Computed values

HISS gives near-interface N_O with added F in a-SiO2/a-InGaZnO4 (model 2) (6.4 Å from interface 1 on the amorphous InGaZnO4 side) (remark: one site in one model; includes a wider rearrangement of the stack; an unsure charge correction; a nearby site is lower; a lower state of another sort isn't counted; not checked against measurements) a dissociation energy for release of a free F atom, EF = E_VBM of a-InGaZnO4 of 0.78 eV.
r2SCAN meta-GGA predicts that (V_O + F) near the interface of amorphous SiO2 with overlying monoclinic HfO2(001) (2.0 Å from interface 1 on the amorphous SiO2 side) (remark: one site in one model; a nearby site is lower; a lower state of another sort isn't counted; not checked against measurements) has a binding energy (positive if bound) relative to a free F atom (Fermi level at the CBM of monoclinic HfO2) of 6.94 eV.
r2SCAN meta-GGA gives a Si dangling bond (backed by three O) with added F near the interface of nitrided SiO2 on Si(110) (6.1 Å from interface 1 on the amorphous SiO2 side) (remark: one site in one model; the site was built around H, so may be tight; a lower structure may be missing; not checked against measurements) an Eb(F) at constant q = 0 (vs. free F atom, Eb > 0 means bound) of 7.04 eV, a F binding energy with respect to the isolated atom, Fermi energy at the valence-band edge of Si (positive if binding is favourable) of 6.96 eV, an energy gained on binding a free fluorine atom when the Fermi level lies at silicon mid-gap of 7.04 eV and a binding energy Eb with respect to a free F atom (EF at the Si CBM, Eb > 0 if bound) of 7.04 eV.
HSE06 hybrid DFT predicts that an O vacancy with added F near the interface of amorphous HfO2 on amorphous Al2O3 (0.1 Å into the amorphous Al2O3 from interface 1) (remark: one site in one model; a nearby site is lower; a lower state of another sort isn't counted; includes a wider rearrangement of the stack; not checked against measurements) has an Eb(F) at constant q = +1 (vs. free F atom, Eb > 0 means bound) of 7.10 eV.
HISS gives an interfacial N dangling bond backed by three Ga, with F added, in Al2O3/Al0.25Ga0.75N(0001) (1.2 Å deep in Al0.25Ga0.75N, interface 2, N-face (000-1) Al0.25Ga0.75N/Al2O3) (remark: one site in one model; the site was built around H, so may be tight; a lower structure may be missing; not checked against measurements) an Eb(F) at constant q = 0 (vs. free F atom, Eb > 0 means bound) of 2.54 eV and an energy released on binding a free F atom when EF lies at the top of the Al0.25Ga0.75N valence band of 2.54 eV.